Within the study of adsorption in BEEF-vdW (on RPBE's structures), the (10-11) facet of ScZn₂ in P6/mmm, No. 191 (slab: large) is found to have a standard deviation of the chlorine adsorption energy over the BEEF-vdW ensemble of 0.19 eV, a σ(E_ads) of OH from the BEEF-vdW ensemble of 0.23 eV and a BEEF-vdW error estimate for the adsorption energy of Cl relative to that of OH of 0.09 eV.
Within r2SCAN, the (111) surface of LiIrAl2 in Fm-3m is found to have a work function φ of 3.37 eV.
Ba2LuSi2O2S4F3 in P4/mmm was studied in r²SCAN+U ΔSCF, scaled to measurement, where its estimated lowest 4f→5d absorption energy of Ce³⁺ equals 2.64 eV.
Ag₂MgNb₂O₄F₆ in P2₁/c, No. 14 was studied in HSE06, where its calculated bandgap energy equals 3.43 eV.
CdGeN2 in I-42d was studied in a search for surface states (r²SCAN) (remark: may differ on a face or cut of like energy), where its calculated band gap of the surface at the semilocal level equals 1.09 eV.
orthorhombic CaGe₂O₅ was studied in HSE06 (remark: without LO-TO splitting), where its maximum zone-center phonon frequency (no LO-TO splitting) equals 803 cm^-1.
Within r2SCAN, Ni₂Pd₄Cu₃In₃ in I4/mmm, No. 139 is found to have a bulk modulus B_0 of 156 GPa.
Within r²SCAN+rVV10, ordered MgIn₀.₂Al₁.₈Te₄ in I-4, No. 82 is found to have an elastic shear modulus of 17 GPa and a Young's modulus E of 42 GPa.
Within r²SCAN+U+rVV10, Cu3O4 in C2/c (remark: the magnetic order is undecided) is found to have a site magnetic moment (max.) of 0.65 μ_B, a saturation magnetization of 0.16 T and an energy gain of the FM state over the most stable alternative spin configuration of 1 meV per magnetic atom.
The (110) facet of ScTiFe₄Ge₂ in P4/mmm, No. 123 was studied in r2SCAN (remark: perhaps lowered by a distortion), where its surface energy per unit area equals 1.44 J/m².
ZrTi₅N₅ in Cm, No. 8 was studied in r2SCAN, where its formation energy from the elements equals -1.81 eV atom⁻¹.
Within r2SCAN, AgGa₁₁O₁₇ in Cmcm, No. 63 is found to have a formation energy from the elements of -1.95 eV atom⁻¹.
Co₃SiN₄ in Pmn2₁, No. 31 was studied in r2SCAN, where its magnetic moment equals 0.00 μB per atom.
Fe₂O₃ in C2/m, No. 12 was studied in r²SCAN+U, where its density ρ equals 4.78 g/cc and its decomposition energy (negative if stable) equals 45 meV atom⁻¹. Experiment gives Fe2O3 (hematite, R-3c) a density of 5.26 g/cm³ (specific gravity).
ZnInGaP₄H₄ in I-4, No. 82 was studied in HSE06 with spin-orbit coupling where it matters, averaged at 300 K, over all directions, where its ⟨m_h*⟩ (HSE06) equals 0.68 mₑ.
A Ca_La center in Li₃La₄CuO₄Te₄ in P-42m, No. 111 was studied in a hydrogen-like model (on r²SCAN's band mass) (remark: a hydrogen-like estimate), where its acceptor charge transition level referenced to the VBM equals 0.04 eV and its trap depth of the deepest defect level, relative to the nearest band edge equals 0.04 eV.
Within r²SCAN, initial state alone, Zr5CN4 in R-3m (element: N) is found to have a site-averaged N 1s BE (initial-state approximation) of 396.96 eV and a maximum N 1s BE difference between sites (initial-state estimate) of 0.12 eV.
Sb4Si3O12 in I-43d was studied in HSE06, where its calculated bandgap energy equals 5.35 eV.
Within r²SCAN+rVV10, Ta3N5 in Cmcm is found to have a magnetic moment of 0.00 μB per atom.
Within r2SCAN, Sm₄IrTl in F-43m, No. 216 is found to have a density ρ of 9.85 g/cc, a decomposition energy (negative if stable) of 11 meV atom⁻¹ and a Fermi-level density of states of 0.69 per eV per atom.
CaYO(BO3) in Pnma was studied in r2SCAN, where its formation energy from the elements equals -3.38 eV atom⁻¹.
Within r2SCAN, Mg₂Sc₂Zr₂N₃ in P-3m1, No. 164 is found to have a density ρ of 4.33 g/cc, an E_coh per atom of 5.51 eV atom⁻¹ and a Fermi-level density of states of 0.438 per eV per atom.
Within r²SCAN, averaged at 300 K, over all directions, SiC in P4₂/mnm, No. 136 is found to have an average hole effective mass of 0.62 mₑ. When SiC (6H, P63mc) is measured, the hole mass is 1 m_e (single overall value).
Within r²SCAN+rVV10, DyAl₂Si₂ in P-3m1, No. 164 is found to have a density ρ of 4.58 g/cc, a decomposition energy (negative if stable) of 1 meV atom⁻¹ and a Fermi-level density of states of 0.30 per eV per atom.